According to VASP (PBE, rigid bands), Cl|Ge1Si1|Cl at −3% strain with 3.3×10¹² electrons per cm² has a Stark shift of the gap of 48 meV, a gate voltage of -0.0599 V and a capacitance-equivalent thickness of 1.67 nm. At the DFT code (LDA, rigid bands) level, CH3|Ge2|H at +1.5% strain with 16×10¹² holes per cm² shows a Stark shift of the gap of 4 meV, a gate voltage of -0.745 V and a capacitance-equivalent thickness of 1.66 nm.